formula	system	method	remark	N 1s core-electron binding energy (CEBE) from the adsorbate-free substrate's vacuum level on a scale anchored to one measured line [eV]	N 1s core-level shift with respect to the substrate line [eV]
β-Si3N4 (10-10) with surface densities of 4.5 nm⁻² for NH2 and 4.5 nm⁻² for NH	surface N atom (bonded to 2 H, and to O of the adsorbate; donating an H bond to N; 0.5 Å above the adsorbate-free surface's top heavy atom) beside reacted atomic O (turned into H2NO (with NH2 from the slab, on Si)), coverage 0.76 per nm²	HSE06 ΔSCF on r2SCAN+rVV10 geometries	its lab check passed, but had no case like this; other products may be lower; less sure, as electrons probably drifted into a level that the hole pulls down	404.88	3.47